Calculated properties

At the TASK on r2SCAN geometries level, InGaZnO4 (R3m) with H on 1% of the O sites (4.9×10²⁰ cm⁻³) (crystal with Ga and Zn in separate layers, periodic array of neutral dopants, site beside 1 Ga and 3 Zn, at the undoped r2SCAN lattice, no spin-orbit coupling) (remark: the same calculation in HSE06 missed its lab check) shows a shift of the absorption onset to higher energy on filling the rigid bands of the undoped host with as many electrons of 0.721 eV, a m*_opt (undoped host, rigid bands, same electron concentration) of 0.369 m₀ and an unscreened Drude plasma frequency of the pure host with equivalent rigid-band electron doping of 1.35 eV.
At the DFT (r2SCAN) level, GaSb (F-43m) with Cd on 6.25% of the Ga sites (1.1×10²¹ cm⁻³) (periodic array of neutral dopants, at the undoped r2SCAN+rVV10 lattice, no spin-orbit coupling) (remark: the same calculation in HSE06 missed its lab check) shows an absorption-edge blueshift of the pristine host in the rigid-band approximation (RBA) at equivalent hole doping of 0.711 eV, a rigid-band optical mass of the undoped host at the same hole density of 0.348 m₀ and a bare plasma energy for the same number of holes in the rigid bands of the undoped host of 2.09 eV.
At the HSE06 on r2SCAN+rVV10 geometries level, γ-InSe (R3m) doped with Cl on 6.25% of the Se sites (1.1×10²¹ cm⁻³) (layered bulk, periodic neutral impurities, site with 3 In neighbors in the layer's upper half (z), cell held at the host r2SCAN+rVV10 lattice, SOC neglected) (remark: this method missed its lab check) shows a shift of the absorption onset to higher energy on filling the rigid bands of the undoped host with as many electrons of 1.026 eV, a m*_opt (undoped host, rigid bands, same electron concentration) of 0.389 m₀ and an unscreened Drude plasma frequency of the pure host with equivalent rigid-band electron doping of 1.94 eV.
At the TASK on r2SCAN geometries level, C-doped InSb (F-43m, 9.0×10²⁰ cm⁻³, 6.25% of Sb sites substituted) (non-SOC calculation, ordered array of charge-neutral dopants, undoped r2SCAN+rVV10 cell parameters) (remark: the same calculation in HSE06 missed its lab check) shows an absorption-edge blueshift of the pristine host in the rigid-band approximation (RBA) at equivalent hole doping of 0.624 eV, a rigid-band optical mass of the undoped host at the same hole density of 0.387 m₀ and a bare plasma energy for the same number of holes in the rigid bands of the undoped host of 1.79 eV.
According to DFT (r2SCAN), β-Ga2O3 (space group C2/m) doped with 9.5×10²⁰ cm⁻³ Ta substituting for 2.5% of the Ga (r2SCAN cell dimensions of the dopant-free crystal, periodic neutral dopants on 6-coordinate sites with O ligands, local point group m, spin-orbit effects excluded) (remark: the same calculation in HSE06 missed its lab check) has a shift of the absorption onset to higher energy on filling the rigid bands of the undoped host with as many electrons of 1.048 eV, a m*_opt (undoped host, rigid bands, same electron concentration) of 0.426 m₀ and an unscreened Drude plasma frequency of the pure host with equivalent rigid-band electron doping of 1.76 eV.
According to DFT (r2SCAN), Ga-doped ZnSe (F-43m, 3.4×10²⁰ cm⁻³, 1.56% of Zn sites substituted) (without spin-orbit coupling, periodic arrangement of neutral dopant atoms, undoped bulk r2SCAN cell dimensions) (remark: the same calculation in HSE06 missed its lab check) has a shift of the absorption onset to higher energy on filling the rigid bands of the undoped host with as many electrons of 0.953 eV, a m*_opt (undoped host, rigid bands, same electron concentration) of 0.300 m₀ and an unscreened Drude plasma frequency of the pure host with equivalent rigid-band electron doping of 1.26 eV.
At the LAK on r2SCAN geometries level, As-doped CdTe (F-43m, 9.0×10²⁰ cm⁻³, 6.25% of Te sites substituted) (non-SOC calculation, ordered array of charge-neutral dopants, undoped r2SCAN+rVV10 cell parameters) (remark: the same calculation in HSE06 missed its lab check) shows a blue shift of the absorption edge of 0.250 eV, a hole optical effective mass of 0.640 m₀ and an unscreened plasma energy ħω_p of 1.39 eV.
At the HSE06 on r2SCAN geometries level, GaSb (F-43m) with 6.25% of the Sb atoms replaced by S (1.1×10²¹ cm⁻³) (non-SOC calculation, ordered array of charge-neutral dopants, undoped r2SCAN+rVV10 cell parameters) (remark: this method missed its lab check; the sampled k-points may miss some valleys) shows a blue shift of the absorption edge of the undoped host at the same electron concentration in jellium of 0.650 eV, an optical effective mass of the undoped host with the same number of electrons added in a jellium background of 0.201 m₀ and a bare plasma energy of the jellium-doped host at the same electron density of 2.75 eV.